DFT results

| compound | symmetry | system | method | remark | ΔE$_{f}$ [eV] |
|---|---|---|---|---|---|
| Na$_{2}$HOBr | P2$_{1}$/m | neutral interstitial lithium, 30-site supercell, all Δμ = 0 relative to the elemental phases | TM | doubtful: it includes the strain energy of another functional's geometry | 1.17 |
| AlSc$_{2}$Si$_{2}$ | P4/mbm | neutral silicon on the scandium site, 30-site supercell, all Δμ = 0 relative to the elemental phases | mBEEF | doubtful: it includes the strain energy of another functional's geometry | 3.93 |